Calculated properties

Compound & Case & Theory & Remark & Total electron-impact ionization cross section at 70 eV [Å²] & Total electron-impact ionization cross section at 100 eV [Å²] & Total electron-impact ionization cross section at 200 eV [Å²] & Total electron-impact ionization cross section at 500 eV [Å²] & Total electron-impact ionization cross section at 1000 eV [Å²] \\
\hline
gaseous IrClBr2 & name: dibromochloroiridium & binary-encounter-Bethe (BEB) theory on G0W0 levels//ωB97X-D3(BJ) & not checked against measurements & 18.1 & 17.2 & 13.2 & 7.60 & 4.56 \\
gaseous Me2S & name: dimethyl sulfide & binary-encounter-Bethe (BEB) theory on G0W0 levels//ωB97X-D3(BJ) & not checked against measurements & 10.5 & 9.97 & 7.63 & 4.35 & 2.60 \\
gaseous Co(acac)2 & name: bis(acetylacetonato)cobalt & binary-encounter-Bethe (BEB) theory on G0W0 levels//ωB97X-D3(BJ) & not checked against measurements & 34.6 & 34.6 & 28.9 & 17.8 & 11.0 \\
gaseous MgBr(NH2) & name: amidobromomagnesium & binary-encounter-Bethe (BEB) theory on G0W0 levels//ωB97X-D3(BJ) & not checked against measurements & 10.1 & 9.44 & 7.08 & 3.97 & 2.36 \\
gaseous SiPh(OMe)3 & name: trimethoxy(phenyl)silane & binary-encounter-Bethe (BEB) theory on G0W0 levels//ωB97X-D3(BJ) & not checked against measurements & 31.0 & 30.4 & 24.4 & 14.5 & 8.82 \\
gaseous GeHMe & name: hydrido(methyl)germanium & binary-encounter-Bethe (BEB) theory on G0W0 levels//ωB97X-D3(BJ) & not checked against measurements & 7.84 & 7.26 & 5.36 & 2.98 & 1.77 \\
gaseous IrHF2 & name: difluorohydridoiridium & binary-encounter-Bethe (BEB) theory on G0W0 levels//ωB97X-D3(BJ) & not checked against measurements & 8.41 & 8.59 & 7.43 & 4.71 & 2.95 \\
gaseous Et2S2 & name: diethyl disulfide & binary-encounter-Bethe (BEB) theory on G0W0 levels//ωB97X-D3(BJ) & not checked against measurements & 20.2 & 19.2 & 14.7 & 8.37 & 5.01 \\
gaseous CrO2(NH2)2 & name: diamidodioxochromium & binary-encounter-Bethe (BEB) theory on G0W0 levels//ωB97X-D3(BJ) & not checked against measurements; a structure keeps a stray imaginary mode & 12.0 & 12.2 & 10.4 & 6.48 & 4.03 \\
gaseous SbH2(OtBu) & name: (tert-butoxo)dihydridoantimony & binary-encounter-Bethe (BEB) theory on Hartree-Fock orbitals with an ωB97M-V threshold & not checked against measurements & 16.8 & 16.3 & 12.8 & 7.47 & 4.51 \\
gaseous GaMe2(nBu) & name: butyldimethylgallium & binary-encounter-Bethe (BEB) theory on G0W0 levels//ωB97X-D3(BJ) & not checked against measurements & 21.9 & 21.2 & 16.8 & 10.0 & 6.15 \\
gaseous SnMe(NH2) & name: amido(methyl)tin & binary-encounter-Bethe (BEB) theory on G0W0 levels//ωB97X-D3(BJ) & not checked against measurements & 10.9 & 10.2 & 7.73 & 4.37 & 2.61 \\
gaseous BFCl & name: chlorofluoroboron & binary-encounter-Bethe (BEB) theory on G0W0 levels//ωB97X-D3(BJ) & not checked against measurements & 5.94 & 5.91 & 4.84 & 2.93 & 1.80 \\
gaseous SiCpH3 & name: (cyclopentadienyl)silane & binary-encounter-Bethe (BEB) theory on G0W0 levels//ωB97X-D3(BJ) & not checked against measurements & 16.7 & 15.9 & 12.3 & 7.04 & 4.23 \\